MoSSe/zirconium diselenide bilayer | r²SCAN+rVV10 with HSE06 band edges | barrier height for electrons going from the bottom layer to the top layer: 1.218 eV
junction between In₀.₁₈₇₅Al₀.₅Ga₀.₃₁₂₅N and Ga₀.₉₃₇₅Al₀.₀₆₂₅N (substrate: GaN(101̄0)) | HSE06+SOC (remark: this method failed a lab check: barrier for holes) | barrier height for holes going from the first layer to the second layer: -0.138 eV
tetragonal yttrium disilicide (001)/indium antimonide (110) junction | r²SCAN+rVV10 (remark: this method failed a lab check: work of separation) | work of interfacial separation: 0.91 J/m²
W with Pt in solid solution (800 K) | DFT-r2SCAN | segregation free energy at grain boundaries (ΔF_seg): -1.655 eV | E_seg at the most stable site: -2.245 eV | volume misfit of the solute atom: -0.262 Å³
RbHgF₃(110)/strontium metaniobate (010) junction | r²SCAN+rVV10 with HSE06 band edges | barrier height for holes going from the film to the substrate: 0.33 eV | barrier height for electrons going from the substrate to the film: -1.96 eV
indium(110)/silicon carbide (110) (F4̄3m) junction | r²SCAN+rVV10 (remark: this method failed a lab check: work of separation) | work of interfacial separation: 1.86 J/m²
manganese substituted for aluminum or indium at the interface between In₀.₅Al₀.₅As and the InP(001) substrate, 1.43×10¹⁴ per cm² | DFT-r2SCAN | energy difference ΔE (Al site in the bulk-like region of In₀.₅Al₀.₅As minus main interfacial site): 0.01 eV
Fm-3m PrH2(111) on Ia-3 Lu2O3(110) | r²SCAN+rVV10 with HSE06 band edges (remark: this method failed a lab check: a barrier's change between two metals on one substrate; 4f levels left out) | n-type barrier height: 1.23 eV | p-type barrier height: 4.48 eV